a-InGaO (In:Ga = 1:1), In atom (with a share of the trapped electrons; neighbours O at 2.10, 2.13, 2.28, 2.28 and 2.40 Å; nearest metal Ga at 2.76 Å; 1.99 Å from the defect) at an O vacancy (charge 0; the missing O was bonded to 3 In and 1 Ga; nearest metals Ga at 1.7 Å, In at 2.0 Å, In at 2.5 Å, In at 2.7 Å and In at 3.2 Å) | r2SCAN ΔSCF (remark: not checked against measurements; a learned potential made the glass; it may ionize in a larger cell) | core-level In 3d binding-energy shift (relative to its element's mean in the defect-free film) -0.82 eV
gas-phase dissociation SnMe3F⁺ → SnMe2F + CH3⁺ | ωB97M-V//ωB97X-D3(BJ) (remark: not checked against measurements) | dissociation energy at 0 K 3.48 eV
niobium monophosphide (NbP) (space group I4₁md), free-standing 0.61 nm diameter [100] nanowire, 6 atoms per repeat, as Nb3P3, 300 K, current along the wire | PBEsol on rescaled r2SCAN geometries (remark: not checked against measurements) | ballistic conductance (Fermi level shifted by -0.2 eV) 5.00 G₀ | ballistic conductance (Fermi level shifted by -0.1 eV) 4.93 G₀ | ballistic conductance (Fermi level shifted by +0.1 eV) 4.99 G₀ | ballistic conductance (Fermi level shifted by +0.2 eV) 4.78 G₀
a-GaZnO (Ga:Zn = 1:2), O atom (neighbours Ga at 1.95 Å (which has 4 O), Ga at 1.95 Å (4 O), Ga at 1.97 Å (3 O), Zn at 2.20 Å (4 O); 2.59 Å from the defect) at an O vacancy (charge 0; the missing O was bonded to 2 Ga and 2 Zn; nearest metals Ga at 1.6 Å, Ga at 1.7 Å, Zn at 2.6 Å, Zn at 2.8 Å and Zn at 3.3 Å) | r2SCAN ΔSCF (remark: not checked against measurements; a learned potential made the glass; includes a lasting rearrangement of the glass) | core-level O 1s binding-energy shift (relative to its element's mean in the defect-free film) 1.09 eV